Within PET-OMat-S (machine-learned potential), an iron-on-cobalt substitution in WMoIr3Co3 (P-6m2, no. 187) (1 of 9 replaced) is found to have a substitution energy of 0.05 eV.